First-principles data

Task: estimate the rVV10 result for CoNiCuSn (space group Pmmm, orthorhombic).
Answer: density of states within about 0.4 eV of the Fermi energy 0.840 states/eV per atom

Task: estimate the HSE06+D3(BJ) result for Nb3MoS8 (space group R3m, rhombohedral) (+3% biaxial strain in the (0001) plane).
Answer: density of states within about 0.4 eV of the Fermi energy 0.467 states/eV per atom, strain energy 27.06 meV per atom and direction-averaged in-plane stress σip (positive for tension) 7.733 GPa

Q: What does TM give for Zr3Ti6CN2 (space group C2/m, monoclinic) (+2.4% biaxial strain in the (001) plane, other dimensions held)?
A: The density of states within about 0.4 eV of the Fermi energy is 0.734 states/eV per atom, the strain energy is 17.14 meV per atom and the direction-averaged in-plane stress σip (positive for tension) is 7.458 GPa.

Q: What does DFT-r2SCAN give for V4Mo3W (space group Fmmm)?
A: The density of states within about 0.4 eV of the Fermi energy is 0.907 states/eV per atom, the max. Γ phonon freq. (computed cell) is 307.3 cm^-1 and the energy relative to the composition-weighted average of VMo and VW in their Cmmm forms is 1.266 meV per atom.

Q: What does DFT-PBEsol give for ordered Ti3ZnAl0.5In1.5 (space group I4mm, tetragonal)?
A: The density of states within about 0.4 eV of the Fermi energy is 0.905 states/eV per atom, the modulus of rigidity (Hill average) is 60.31 GPa, the Young's modulus E in the Hill approximation is 154.1 GPa, the max. Γ phonon freq. (computed cell) is 292.7 cm^-1, the energy relative to the composition-weighted average of Ti3ZnAl2 and Ti3ZnIn2 in their P4/mmm forms is 4.974 meV per atom and the Poisson's ratio (Hill) is 0.277.

Task: estimate the DFT-PBEsol result for IrB2 (space group Pmmn, orthorhombic).
Answer: density of states within about 0.4 eV of the Fermi energy 0.273 states/eV per atom, modulus of rigidity (Hill average) 105.6 GPa, Young's modulus E in the Hill approximation 283.1 GPa, Poisson's ratio (Hill) 0.340, longitudinal acoustic velocity (polycrystalline average) 5.883 km/s and transverse sound velocity vt of the polycrystalline aggregate 2.897 km/s

Q: What does DFT (LDA) give for VCr (space group C2/c, monoclinic)?
A: The density of states within about 0.4 eV of the Fermi energy is 0.876 states/eV per atom.

Q: What does DFT-HSE06 give for Co5Al (space group Amm2, orthorhombic) (remark: doubtful: it relaxed to a cell whose proportions differ from the given one's by over 8%)?
A: The density of states within about 0.4 eV of the Fermi energy is 0.315 states/eV per atom, the spin polarization around the Fermi energy is -25.43 % and the maximum local spin moment is 2.128 μ_B.

Task: estimate the DFT-PBEsol result for LiMg3La2Pd4 (space group C222, orthorhombic).
Answer: density of states within about 0.4 eV of the Fermi energy 0.489 states/eV per atom, modulus of rigidity (Hill average) 18.72 GPa, Young's modulus E in the Hill approximation 51.55 GPa, max. Γ phonon freq. (computed cell) 372.4 cm^-1, energy relative to the composition-weighted average of Mg2LaPd2 and Li2LaPd2 in their I4/mmm forms -4.765 meV per atom and Poisson's ratio (Hill) 0.377

Task: estimate the r2SCAN+D3(BJ) result for NbW3Se7Te (space group P3m1, trigonal).
Answer: density of states within about 0.4 eV of the Fermi energy 0.254 states/eV per atom

Q: What does DFT (LDA) give for CoCu4 (space group C2/m, monoclinic)?
A: The density of states within about 0.4 eV of the Fermi energy is 0.602 states/eV per atom, the spin polarization around the Fermi energy is -44.05 % and the maximum local spin moment is 1.394 μ_B.

Task: estimate the MS-B86bl result for PdAuSn4 (space group P4/mmm, tetragonal).
Answer: density of states within about 0.4 eV of the Fermi energy 0.424 states/eV per atom

Task: estimate the DFT (LDA) result for CaNi4O8 (space group R-3m, rhombohedral) (+1.5% biaxial strain in the (0001) plane, other dimensions held).
Answer: density of states within about 0.4 eV of the Fermi energy 0.533 states/eV per atom, spin polarization around the Fermi energy 19.32 % and maximum local spin moment 1.381 μ_B

Q: What does HISS give for Nb2W (space group P-3m1, trigonal)?
A: The density of states within about 0.4 eV of the Fermi energy is 0.745 states/eV per atom and the max. Γ phonon freq. (computed cell) is 264.1 cm^-1.

Q: What does SCAN give for Hf2C (space group Fd-3m)?
A: The density of states within about 0.4 eV of the Fermi energy is 0.358 states/eV per atom.

Q: What does TM give for WPt (space group Pmma, orthorhombic)?
A: The density of states within about 0.4 eV of the Fermi energy is 0.603 states/eV per atom.

Q: What does DFT-PBEsol give for RuPt5Al6 (space group C2/m, monoclinic) (remark: doubtful: it relaxed to a cell whose proportions differ from the given one's by over 8%)?
A: The density of states within about 0.4 eV of the Fermi energy is 0.347 states/eV per atom, the modulus of rigidity (Hill average) is 57.83 GPa, the Young's modulus E in the Hill approximation is 157.8 GPa, the max. Γ phonon freq. (computed cell) is 368.9 cm^-1, the energy relative to the composition-weighted average of RuAl and PtAl in their Pm-3m forms is -42.93 meV per atom and the Poisson's ratio (Hill) is 0.364.

Q: What does HSEsol give for La3PS2 (space group C2/m, monoclinic)?
A: The density of states within about 0.4 eV of the Fermi energy is 0.354 states/eV per atom.

Task: estimate the DFT-HSE06 result for Nb2Mo5W (space group I4/mmm).
Answer: density of states within about 0.4 eV of the Fermi energy 0.384 states/eV per atom, max. Γ phonon freq. (computed cell) 283.5 cm^-1 and energy relative to the composition-weighted average of NbW3 and NbMo3 in their P4/mmm forms -12.99 meV per atom

Task: estimate the DFT (LDA) result for B2 ScAg (space group Pm-3m, cubic).
Answer: density of states within about 0.4 eV of the Fermi energy 1.004 states/eV per atom

Task: estimate the vdW-DF-cx result for Hf2V4CN5 (space group P3m1).
Answer: density of states within about 0.4 eV of the Fermi energy 0.641 states/eV per atom

Q: What does AM05 give for Hf2ZrIr6Pt3 (space group C2/m, monoclinic)?
A: The density of states within about 0.4 eV of the Fermi energy is 0.506 states/eV per atom.

Task: estimate the DFT-HSE06 result for Sr3Ca3CoCu2Al3 (space group Cm, monoclinic) (at 0.5 GPa).
Answer: density of states within about 0.4 eV of the Fermi energy 0.711 states/eV per atom

Q: What does OFR2 give for Y3SbAsSe (space group C2, monoclinic)?
A: The density of states within about 0.4 eV of the Fermi energy is 0.302 states/eV per atom and the energy relative to the composition-weighted average of Y3Sb2Se and Y3As2Se in their Immm forms is 16.18 meV per atom.